Simulation summary

Formula & Symmetry & Functional & Remark & λ$_{ep}$ & Transport electron-phonon coupling constant λ$_{tr}$ along a & λ$_{tr}$ along the c axis & ω$_{log}$ [meV] \\
\hline
tetragonal Cu$_{2}$LaSi$_{2}$ & I4/mmm & RPBE & not checked against measurements & 0.240 & 0.252 & 0.242 & 18.7 \\